LaTlSeTe (R3m), S substituting for Te, 25% S by HSE06 => calculated width of the largest electronic gap close to E_F 2.034 eV, calculated E_gap (HOMO-LUMO) 2.034 eV